Computed values

DSH gives Zn4SSe3 [P-4m2] a theoretical direct gap Eg,dir of 3.144 eV. revPBE0+SOC predicts that ordered Cs0.5K0.5AgTe [P-3m1] (in the CsKNa2Te2 lattice) has a theoretical direct gap Eg,dir of 1.963 eV.